First-principles data

Compound  Case  Theory  Total Hirshfeld charge on the first reactant's atoms [e]
post-reaction complex of the ligand exchange Rh(C2H5)Cl2 + Zn(C2H5)2 → Rh(C2H5)2Cl + Zn(C2H5)Cl in the gas phase  S = 0  ωB97X-D3(BJ)  -0.28